In3Ga2N2Sb3 (C2) by PET-MAD-S 1.6 (machine-learned potential) -> G$_{Hill}$ 33.10 GPa, VRH Young's modulus 85.51 GPa, Voigt-Reuss-Hill Poisson ratio ν$_{VRH}$ 0.292, polycrystalline longitudinal sound velocity 4.246 km/s, v$_{t}$ (polycrystal) 2.303 km/s, Debye temperature (elastic) 267.7 K
SnHf$_{3}$ (Cmcm, No. 63) by PET-MAD-S 1.6 (machine-learned potential) -> G$_{Hill}$ 35.58 GPa, VRH Young's modulus 96.23 GPa, Voigt-Reuss-Hill Poisson ratio ν$_{VRH}$ 0.352, polycrystalline longitudinal sound velocity 3.512 km/s, v$_{t}$ (polycrystal) 1.678 km/s, Debye temperature (elastic) 202.1 K
MnFe8Pt2Ni (Pmm2) by PET-OMat-S (machine-learned potential) -> G$_{Hill}$ 61.86 GPa, VRH Young's modulus 161.2 GPa, Voigt-Reuss-Hill Poisson ratio ν$_{VRH}$ 0.303, polycrystalline longitudinal sound velocity 4.537 km/s, v$_{t}$ (polycrystal) 2.411 km/s, Debye temperature (elastic) 346.9 K
TiGe$_{2}$O$_{6}$ (P$\bar{3}$1m, No. 162), on the lattice of ZrGe2O6 by MACE-MPA-0 (machine-learned potential) -> G$_{Hill}$ 90.09 GPa, VRH Young's modulus 220.3 GPa, C$_{11}$ 273.5 GPa, C$_{12}$ 108.9 GPa, C$_{13}$ 54.57 GPa, C$_{33}$ 224.9 GPa
TiHfN$_{2}$O (I4mm, No. 107) by r2SCAN meta-GGA -> G$_{Hill}$ 46.01 GPa, VRH Young's modulus 126.8 GPa, C$_{11}$ 214.8 GPa, C$_{12}$ 162.0 GPa, C$_{13}$ 132.7 GPa
Co$_{7}$Mo (P$\bar{6}$m2, No. 187) by PET-OMat-S (machine-learned potential) -> G$_{Hill}$ 102.3 GPa, VRH Young's modulus 257.5 GPa, C$_{11}$ 325.6 GPa, C$_{12}$ 127.2 GPa, C$_{13}$ 85.10 GPa, C$_{33}$ 355.0 GPa
Cd2CrAl3O8 (R-3m) by PET-OMat-S (machine-learned potential) -> G$_{Hill}$ 70.13 GPa, VRH Young's modulus 185.0 GPa, C$_{11}$ 270.1 GPa, C$_{12}$ 110.3 GPa, C$_{13}$ 113.5 GPa, C$_{33}$ 325.5 GPa
SrTe3 (P-421m) by SevenNet-0 (machine-learned potential) (remark: doubtful) -> G$_{Hill}$ 11.11 GPa, VRH Young's modulus 29.57 GPa, C$_{11}$ 38.58 GPa, C$_{12}$ 25.10 GPa, C$_{13}$ 21.88 GPa, C$_{33}$ 47.64 GPa